First-principles data

Within r2SCAN+rVV10, K5CuSb2 in R-3m is found to have a ρ of 2.99 g/cm3, a decomposition energy (negative if stable) of 4 meV atom⁻¹ and a cohesive energy of 2.27 eV atom⁻¹.
Na6Pt2Te3 in P6/mmm was studied in r2SCAN+rVV10, where its ΔHf equals -0.5 eV atom⁻¹.
BaHf12P15 in P-62m was studied in r²SCAN, where its cell volume per atom equals 22 A^3/atom.
Ba₂PdI₂ in P-3m1, No. 164 was studied in HSE06, where its calculated band gap Eg equals 1.7 eV.
Bi6MoO9Cl6 in Pc was studied in r2SCAN+D4, where its bulk elastic modulus equals 46 GPa.
Within HSE06, Ca₈Gd₁₅AgO₃₂ in C2/m, No. 12 is found to have a calculated band gap Eg of 1.9 eV.
CaPm₃₁N₃₁S in P1, No. 1 was studied in HSEsol (remark: 4f moments left out), where its total magnetic moment per atom equals 0.0 μB/atom.
Within PET-MAD, on structures that it relaxed and DFT didn't, the (112) surface of Ba2Zn2As2O in P-4m2 (remark: on (112), nearest to Ba and O) is found to have a dissociative adsorption energy of CH₄ with fragments on neighboring sites, relaxed and evaluated with a machine-learned potential of 0.17 eV.
Within r²SCAN, Pd₇Al₁₃ in Pm, No. 6 is found to have a ΔHf of -0.7 eV atom⁻¹.
AgMg2AlTe4 in I-42m (face: (1 0 2)) was studied in a search for surface states (r2SCAN+rVV10), where its calculated part of the energy gap Eg taken up by surface states equals 0.36 eV, its calculated extension of filled surface states into the gap from the valence band edge equals 0.17 eV and its calculated extension of empty surface states into the gap from the conduction band edge equals 0.19 eV.
An interstitial helium atom (Heᵢ) in NaYAgScO₄ in P2₁/m, No. 11 was studied in r²SCAN, where its change in total cell magnetisation on addition of one helium atom equals 0.00 μ_B.
ZnGaSnAs₃ in Imm2, No. 44 was studied in r2SCAN+rVV10, where its ρ equals 5.47 g/cm3, its decomposition energy (negative if stable) equals 41 meV atom⁻¹ and its cohesive energy equals 3.17 eV atom⁻¹.
Co₃IrGe₃Sb₆Se₃ in R3, No. 146 was studied in r2SCAN+rVV10, where its total magnetic moment per atom equals 0.0 μB/atom.
AcNiGa in P4/nmm, No. 129 was studied in r²SCAN, where its ρ equals 8.44 g/cm3, its decomposition energy (negative if stable) equals 69 meV atom⁻¹, its cohesive energy equals 4.15 eV atom⁻¹ and its DOS(EF) equals 0.70 per eV per atom.
Within r2SCAN+rVV10, Zn(NH₂)F in Pmm2, No. 25 is found to have a total magnetic moment per atom of 0.0 μB/atom.
Within r²SCAN, the (10-10) surface of delta-Pd2Al3 in P-3m1 is found to have a surface energy of 1.6 J/m2.
The (010) facet of Hf₅As₄ in Cmce, No. 64 was studied in r²SCAN, where its surface energy equals 1.4 J/m2.
spessartine (Mn₃Al₂Si₃O₁₂) was studied in HSE06, where its calculated band gap Eg equals 5.4 eV.
Li₃Ti₃Ta₅Ir₈Si₈ in Amm2, No. 38 was studied in an optimally tuned hybrid with spin-orbit coupling, where its calculated band gap Eg equals 1.0 eV.
Within r2SCAN+rVV10, the (010) facet of CuInTiS₃ in Cmcm, No. 63 is found to have an IP of 4.7 eV.
The (100) facet of CsW₂ReTe₃ in P2₁/m, No. 11 was studied in r²SCAN (remark: on (100), next to Cs and W), where its DFT-r2SCAN reaction barrier for H₂ dissociation starting from the free molecule and clean surface equals 1.6 eV, its r2SCAN activation energy for dissociation of adsorbed H₂ equals 1.66 eV, its H₂ dissociation TS energy (r2SCAN) equals 1.60 eV and its EFS(H₂ dissociation, adjacent fragments, r²SCAN) equals 1.36 eV.
Within r²SCAN, Hf₃NiPt₂ in Cmcm, No. 63 is found to have a ΔHf of -1.0 eV atom⁻¹.
The (101) facet of Gd₄Si₂O₇S₃ in I4₁/amd, No. 141 was studied in r²SCAN, where its surface energy equals 0.9 J/m2.
Measurements on ZnS (P63mc) find a band gap of 3.91 eV (2H, 2 K, gap at Gamma) and a density of 4.09 g/cm³ (wurtzite 2H, X-ray density). wurtzite zinc sulfide in P6₃mc, No. 186 was studied in HSE06+D3, where its calculated direct band gap equals 3.53 eV, its ρ equals 4.20 g/cm3 and its decomposition energy (negative if stable) equals -538 meV atom⁻¹.
Within r²SCAN, the (100) facet of NiIrSn₃ in Pnma, No. 62 is found to have a non-dissociative H₂S adsorption energy with the r2SCAN functional of -0.17 eV.
Within r²SCAN, Ni8Cu3Ga4Sn2Ge2 in P1 is found to have a calculated band gap Eg of 0.0 eV.
Within r²SCAN, Zn₂ZrON₂ in P6₃mc, No. 186 is found to have a shear modulus μ of 45 GPa and a modulus of elasticity in tension of 123 GPa.
Within r²SCAN, CrGe₂ in P6₂22, No. 180 is found to have a ΔHf of 0.2 eV atom⁻¹.
Within r²SCAN, Rb₂NaGdH₆ in Fm-3m, No. 225 is found to have a calculated direct band gap of 3.18 eV.
Within r²SCAN, Rb4MgMoN4 in I222 is found to have a total magnetic moment per atom of 0.0 μB/atom.
Within r2SCAN+rVV10, NaAu₃TiTe₄ in P-43m, No. 215 is found to have a ρ of 7.30 g/cm3, a decomposition energy (negative if stable) of 68 meV atom⁻¹ and a cohesive energy of 3.48 eV atom⁻¹.
Within r²SCAN, the (010) facet of Fe₁₅Cu₅Al₉ in Cmmm, No. 65 (slab: large) is found to have a r2SCAN-calculated hydrogen adsorption energy ΔE_H of -0.20 eV, a r2SCAN-calculated sulfur adsorption energy ΔE_S of -2.01 eV and a difference in adsorption energies (H minus S) at the r²SCAN level of 1.82 eV.